crystal & case & functional & remark & net Bader charge of the molybdenum atom in the ground state [e] & Bader charge on core-ionised Mo, counting the hole's positive charge [e] \\
\hline
bare Mo(110) slab & surface Mo atom (bonded to 10 Mo, and to 2 C of the adsorbate; level with the adsorbate-free surface's top heavy atom) beside intact adsorbed CoCp2, adsorbed at an areal density of 0.89/nm² & r2SCAN on r2SCAN+rVV10 geometries & partly dissociated, with a bond stretched by over 18% & 0.22 & -0.23 \\